Simulation summary

## Fe5Pt3 [I-4m2, No. 119]
MACE-MPA-0 (machine-learned potential) results
heat of formation: -0.15 eV per atom

## TiCuAl2 [P4/mmm, No. 123]
DFT (PBEsol) results
density of states within about 0.2 eV of the Fermi energy: 0.532 states/eV per atom
Fermi-surface average of v_F: 4.185 10⁵ m/s
Voigt–Reuss–Hill shear modulus: 72.83 GPa
modulus of elasticity (Hill average): 183.2 GPa
C11: 204.1 GPa
C12: 76.52 GPa